Formula & Case & Method & Magnetisation integrated within the H's atomic spheres at t = 2.39 fs [μ_B] & Magnetisation integrated within the H's atomic spheres at t = 5.28 fs [μ_B] & Magnetisation integrated within the H's atomic spheres at t = 9.55 fs [μ_B] & Magnetisation integrated within the H's atomic spheres at t = 14.9 fs [μ_B] \\
\hline
initially bare Cu(111), then modified (added H: 6.1 per nm²) & recoil ejection of H from the surface, kick along the outward normal to the H atom, which has 3 H-Cu bonds to the surface and is outermost, 0.66 nm² cell at 0 K, one trajectory after a recoil of 2.816 eV & r2SCAN molecular dynamics & 0.00 & 0.00 & 0.28 & 0.34 \\